First-principles data

Crystal, Space group, Method, Energy released upon reaction with solid Mg [eV/atom]
NiOsAl2 intermetallic, "I4/mmm, No. 139", r2SCAN, 0.14